Computed values

At the DFT-r2SCAN level, Ca incorporated on the Y sublattice in monoclinic YInAlN3 in P21, #4 (substitution level 1/6) shows a computed largest spacing between adjacent energy levels near the Fermi level of 2.116 eV and a computed E_gap (HOMO-LUMO) of 0.000 eV.